First-principles data

We ran DFT (PBEsol) on the (010) surface of TaNbW2Mo2 (Amm2) (4.5 Å film) and found that its density of electronic states g(E) within roughly 0.2 eV on either side of the Fermi level is 1.180 states/eV per atom. We ran DFT (PBE) on a NbWMo(0 1 0) slab (Fmm2, orthorhombic) (film thickness 9.0 Å) and found that its density of electronic states g(E) within roughly 0.2 eV on either side of the Fermi level is 0.716 states/eV per atom. We ran DFT (r2SCAN) on a rock salt zirconium nitride(0 0 1) slab (Fm-3m, cubic) (film thickness 20.5 Å) and found that its density of electronic states g(E) within roughly 0.2 eV on either side of the Fermi level is 0.335 states/eV per atom. When a Mn2Cu3(1 0 0) slab (C2/m, monoclinic) (film thickness 11.0 Å) is calculated with DFT (PBE), the density of electronic states g(E) within roughly 0.2 eV on either side of the Fermi level is 0.776 states/eV per atom, the spin polarization near EF is -38.77 % and the maximum spin magnetic moment on a single atom is 4.141 μB. We ran DFT (PBE) on a simple cubic germanium(1 1 1) slab (film thickness 4.6 Å) (remark: doubtful) and found that its density of electronic states g(E) within roughly 0.2 eV on either side of the Fermi level is 0.437 states/eV per atom. We ran DFT (PBEsol) on the (110) surface of Heusler MnNi2Sn (Fm-3m) (6.3 Å film) and found that its density of electronic states g(E) within roughly 0.2 eV on either side of the Fermi level is 0.605 states/eV per atom, its spin polarization near EF is -15.51 % and its maximum spin magnetic moment on a single atom is 3.713 μB. When the (001) surface of tetragonal WSi2 (I4/mmm) (11.7 Å film) is calculated with WC, the density of electronic states g(E) within roughly 0.2 eV on either side of the Fermi level is 0.525 states/eV per atom. We ran DFT (r2SCAN) on a TiCo2Be(1 1 0) slab (Fm-3m, cubic) (film thickness 7.9 Å) and found that its density of electronic states g(E) within roughly 0.2 eV on either side of the Fermi level is 0.631 states/eV per atom.